Computed values

We ran AFQMC on cohesion (against r2SCAN) on Cs2KSbBr6 in Fm-3m and found that its correction by AFQMC to the cohesive energy is 0.09 eV per atom.

We ran r2SCAN on FeCo10B3 in Fm-3m, no. 225 and found that its shear modulus is 85 GPa and its Young's modulus is 226 GPa.